{"formula": "Si0.5Ge0.5(100)-(2×1), with one H on each dimer atom, then modified (added HF: 2.4 per nm²)", "case": "recoil ejection of GeH2 from the surface, kick along the outward normal to the group GeH2 as a whole, which has 1 Ge-Si and 1 Ge-Ge bonds to the surface and whose Ge lies 2.98 Å below the highest atom, 1.22 nm² cell at 0 K, one trajectory after a recoil of 5.64 eV", "xc": "r2SCAN molecular dynamics", "atomic-sphere magnetic moment of the GeH2 group at t = 14.8 fs [Bohr magnetons]": 0.00, "atomic-sphere magnetic moment of the GeH2 group at t = 29.8 fs [Bohr magnetons]": 0.00, "atomic-sphere magnetic moment of the GeH2 group at t = 49.3 fs [Bohr magnetons]": 0.00, "atomic-sphere magnetic moment of the GeH2 group at t = 80.8 fs [Bohr magnetons]": 0.00, "atomic-sphere magnetic moment of the GeH2 group at t = 137.8 fs [Bohr magnetons]": 0.00, "atomic-sphere magnetic moment of the GeH2 group at t = 223.3 fs [Bohr magnetons]": 0.00}